PBE0-D3(BJ) predicts that the gas-phase reaction ReCp(CO)2(CNMe) → ReCp(CO)(CNMe) + CO (CNMe: methyl isocyanide) has a Re-C bond length to the leaving ligand in the reactant of 1.898 angstrom, a total WMBO to the leaving ligand of 1.20, a relaxed force constant of the breaking bond of 406 N/m, a QTAIM charge of the leaving ligand in the reactant of -0.36 e and a De to unrelaxed fragments of 348 kJ mol⁻¹.